Calculated properties

LAK on r²SCAN geometries predicts that a Ga atom (bonded to 4 O; 3.95 Å from the defect) at interstitial H (charge -1; as a hydroxyl; nearest metals Ga at 2.4 Å, In at 2.6 Å, In at 2.7 Å, Ga at 2.7 Å and Ga at 2.9 Å) in reduced-density amorphous InGaZnO4 (ρ = 5.53 g cm⁻³) (remark: such values missed their lab check; a learned potential made the glass; metals trap two of the electrons, and in HSE06 such forms are almost never as stable as charge +1) has a quadrupole coupling C_Q of ⁷¹Ga of -19.5 MHz. HSE06 on r²SCAN geometries gives a Ga atom (bonded to 4 O at 1.81 to 1.90 Å) in amorphous Ga2O3 (defect-free, quenched sample 3) (remark: such values missed their lab check; a learned potential made the glass) a quadrupole coupling C_Q of ⁷¹Ga of -22.4 MHz. LAK on r²SCAN geometries gives a Ga atom (bonded to 4 O at 1.82 to 1.86 Å) (the 2nd highest in coupling of 3 such) in amorphous mixed oxide of indium, gallium and zinc in the atomic proportions 1:3:2 (defect-free, quenched sample 7) (remark: such values missed their lab check; a learned potential made the glass) a quadrupole coupling C_Q of ⁷¹Ga of -12.6 MHz. r²SCAN with semicore states gives a Ga atom (bonded to 4 O at 1.83 to 1.87 Å) in amorphous In-Ga oxide (In:Ga = 1:1) (defect-free, quenched sample 4) (remark: such values missed their lab check; a learned potential made the glass) a quadrupole coupling C_Q of ⁷¹Ga of 10.0 MHz. HSE06 on r²SCAN geometries predicts that a Ga atom (bonded to 5 O; 3.08 Å from the defect) at interstitial H (charge -1; as a hydroxyl; nearest metals Ga at 2.6 Å, Ga at 2.6 Å, In at 2.8 Å, Ga at 3.1 Å and Ga at 3.1 Å) in amorphous indium-gallium oxide (1:5 In:Ga) (remark: such values missed their lab check; a learned potential made the glass; metals trap two of the electrons, and in HSE06 such forms are almost never as stable as charge +1) has a quadrupole coupling C_Q of ⁷¹Ga of 17.9 MHz. HSE06 on r²SCAN geometries gives a Ga atom (bonded to 5 O; 3.80 Å from the defect) at an O vacancy (charge 0; the missing O was bonded to 1 In, 1 Ga and 2 Zn; nearest metals In at 1.4 Å, Zn at 1.8 Å, Zn at 2.6 Å, Ga at 3.0 Å and Ga at 3.6 Å) in amorphous mixed oxide of indium, gallium and zinc in the atomic proportions 3:1:2 (remark: such values missed their lab check; a learned potential made the glass) a quadrupole coupling C_Q of ⁷¹Ga of 13.7 MHz.